At the RPBE level, Cl diffusion along the Σ19 (331)[1-10] symmetric tilt grain boundary in fcc Cu (remark: the same calculation in r2SCAN missed its lab check) shows a segregation energy from the energetically most favorable site in bulk copper (negative if exothermic) of -0.87 eV.
According to PBEsol, Ag diffusion along the coincidence interface of Cu(111) with Ta-terminated WC-type TaN(0001) (matched at 4:3 surface cells, rotated by 30°, TaN strained by -0.6% and -0.6%) (remark: the same calculation in r2SCAN missed its lab check; an idealized interface) has a segregation energy from the energetically most favorable site in bulk copper (negative if exothermic) of -0.03 eV.